a 4-layer stack of MoS2 in AbA CaC BcB CbC stacking, sites lettered from the bottom, anions in capitals by optB86b-vdW (remark: not checked against measurements; this method probably binds layers somewhat too strongly) -> interlayer binding energy per van der Waals gap 25.26 meV/Å²
parallel bilayer of Bi2Te3 sliding from AbCaB CaBcA to AbCaB AbCaB stacking, bottom-up stacking notation, uppercase anions by DFT-LDA (remark: not checked against measurements; the LDA lacks long-range dispersion) -> interlayer binding energy (in AbCaB CaBcA stacking) 19.54 meV/Å²
a parallel bilayer of CdI2-type ZnBr2 sliding from AbC AbC to AbC BcA stacking, sites lettered from the bottom, anions in capitals by rev-vdW-DF2 (remark: not checked against measurements; sensitive to the choice of valence shells) -> E_bind in the AbC AbC stacking 13.52 meV/Å², sliding barrier out of AbC AbC stacking 12.29 meV per unit cell, sliding barrier per area out of AbC AbC stacking 1.013 meV/Å², sliding barrier out of AbC BcA stacking 9.73 meV per unit cell, τ_max for interlayer sliding out of AbC AbC stacking 223 MPa
a bilayer of ZrSSe (Se-Zr-S from the bottom) on GaSe sliding from AbbA BaC to AbbA CbA stacking, sites lettered from the bottom, anions in capitals, strained to a common lattice by rev-vdW-DF2 (remark: not checked against measurements; sensitive to the choice of valence shells) -> interlayer binding energy (in AbbA CbA stacking) 18.23 meV/Å², sliding barrier out of AbbA CbA stacking 26.01 meV per unit cell, sliding barrier per area (out of AbbA CbA stacking) 2.138 meV/Å², sliding barrier out of AbbA BaC stacking 6.64 meV per unit cell, peak interlayer shear stress (out of AbbA CbA stacking) 436 MPa
antiparallel CdI2-type PbBr2 bilayer, AbC AcB → AbC BaC interlayer sliding, bottom-up stacking notation, uppercase anions by optB86b-vdW (remark: not checked against measurements; sensitive to the choice of valence shells) -> interlayer cohesive energy 13.99 meV/Å², E_barrier for interlayer sliding 21.10 meV per unit cell, activation energy per unit area for layer sliding 1.286 meV/Å², interlayer shear strength 262 MPa
stack of α-In2Se3-type In2S3 (fourfold side up), α-In2Se3-type In2S3 (fourfold side down) and α-In2Se3-type In2S3 (fourfold side down) (bottom to top) in AcBbA BaAcB AbBcA stacking, bottom-up stacking notation, uppercase anions by optB86b-vdW (remark: not checked against measurements; rough, as the gap is nearly or fully closed; this method probably binds layers somewhat too strongly) -> interlayer binding energy per van der Waals gap 19.31 meV/Å²
bilayer of GaSe-type Ga2SSe (Se-Ga-Ga-S from the bottom) on PtSe2 sliding from AbC AccA to AbC BaaB stacking, site order bottom to top, uppercase = anion, coherently strained layers by DFT-LDA (remark: not checked against measurements; the LDA lacks long-range dispersion) -> interlayer binding energy (in AbC BaaB stacking) 11.27 meV/Å²
a 5-layer stack of WSe2 in AbA BcB CaC BcB CaC stacking, sites lettered from the bottom, anions in capitals by optB86b-vdW (remark: not checked against measurements; sensitive to the choice of valence shells) -> interlayer binding energy per van der Waals gap 24.83 meV/Å²
GaS, 4 layers, AbbA CaaC BccB CbbC stacking order, bottom-up stacking notation, uppercase anions by r2SCAN+rVV10 (remark: not checked against measurements) -> interlayer binding energy per van der Waals gap 15.58 meV/Å², out-of-plane potential difference (top minus bottom, in vacuum) 20.8 mV, out-of-plane polarization P_2D (positive upward) 0.184 pC/m
bilayer of GaSe-type Ga2SSe (Se-Ga-Ga-S from the bottom) on SnS2 sliding from AbC AccA to AbC BaaB stacking, site order bottom to top, uppercase = anion, coherently strained layers by optB86b-vdW (remark: not checked against measurements; sensitive to the choice of valence shells) -> interlayer binding energy (in AbC AccA stacking) 19.75 meV/Å², energy barrier to sliding out of AbC AccA stacking 19.52 meV per unit cell, ΔE_slide/A out of AbC AccA stacking 1.667 meV/Å², sliding barrier out of AbC BaaB stacking 10.97 meV per unit cell, peak shear stress between the layers when sliding away from AbC AccA stacking 359 MPa
antiparallel bilayer of GaSe-type AlS on PtS2 sliding from AbC AccA to AbC BaaB stacking, site order bottom to top, uppercase = anion, coherently strained layers by DFT-LDA (remark: not checked against measurements; the LDA lacks long-range dispersion) -> interlayer binding energy (in AbC AccA stacking) 10.40 meV/Å²
antiparallel bilayer HfS2 sliding from AbC AcB to AbC BaC stacking, anion sites in capitals, lowest plane first, at a biaxial strain of -2% by optB86b-vdW (remark: not checked against measurements; this method probably binds layers somewhat too strongly) -> interlayer cohesive energy 21.61 meV/Å², E_barrier for interlayer sliding 11.10 meV per unit cell, activation energy per unit area for layer sliding 1.023 meV/Å²
antiparallel bilayer of H-WTe2 on HfS2 sliding from AbC AcA to AbC BaB stacking, site order bottom to top, uppercase = anion, coherently strained layers by DFT-LDA (remark: not checked against measurements; rough, as the gap is nearly or fully closed; the LDA lacks long-range dispersion) -> interlayer binding energy (in AbC AcA stacking) 15.40 meV/Å²
5-layer stack of BN in Ab Bc Ab Ca Ac stacking, bottom-up stacking notation, uppercase anions by optB86b-vdW (remark: not checked against measurements; this method probably binds layers somewhat too strongly) -> interlayer binding energy per van der Waals gap 25.49 meV/Å²
single-layer MoS2 on top of polar single-layer α-In2Se3, √7×√7 on 2×2 cells, rotated by 19°, the polar layer strained to fit, the polar layer's dipole towards MoS2, which lies on its fourfold side by optB86b-vdW (remark: not checked against measurements; sensitive to the choice of valence shells) -> interlayer cohesive energy 17.58 meV/Å², interlayer spacing d (between the facing atomic planes) 3.300 angstrom
parallel bilayer of CdI2-type ZnBr2 on GaSe sliding from AbbA BcA to AbbA CaB stacking, site order bottom to top, uppercase = anion, coherently strained layers by rev-vdW-DF2 (remark: not checked against measurements; sensitive to the choice of valence shells) -> interlayer binding energy (in AbbA BcA stacking) 14.32 meV/Å², sliding barrier out of AbbA BcA stacking 12.66 meV per unit cell, sliding barrier per area (out of AbbA BcA stacking) 1.030 meV/Å², sliding barrier out of AbbA CaB stacking 11.52 meV per unit cell, peak interlayer shear stress (out of AbbA BcA stacking) 229 MPa